Calculated properties

- ZrTi$_2$CuCd$_2$ (#139): MACE-MPA-0 (machine-learned potential) VRH shear modulus G 33.00 GPa, Hill-averaged Young's modulus 88.51 GPa, single-crystal elastic constant C11 121.4 GPa, single-crystal elastic constant C12 67.34 GPa, single-crystal elastic constant C13 86.43 GPa, single-crystal elastic constant C33 115.6 GPa
- double perovskite NaBa$_2$O$_6$I: HSE06+BSE binding energy of the first direct exciton 1.111 eV, refractive index at λ = 589 nm from the Bethe–Salpeter equation 1.916
- HfTi3Zr4N2 (Fmmm): rev-vdW-DF2 calculated E$_{gap}$ 0.0 eV
- CsRbP$_2$F$_8$ (#5): SevenNet-l3i5+D3(BJ) (machine-learned potential) bulk modulus B$_0$ 16 GPa
- Al$_3$InS$_2$Se$_4$ (#1): GGA-PBEsol average high-frequency dielectric constant 6.262, zero-frequency electronic refractive index (directional average) 2.502
- Mg$_3$Sc$_2$Ru (#123): r²SCAN density of electronic states g(E) within roughly 0.2 eV on either side of the Fermi level 0.406 states/eV per atom
- Ti$_4$CdC$_2$P (#187): HSE06 frequency of the lowest Γ-point optical mode (negative values denote imaginary frequencies) 77.17 cm-1
- SrSe$_2$ (#15): GGA-PBEsol calculated E$_{gap}$ 0.3 eV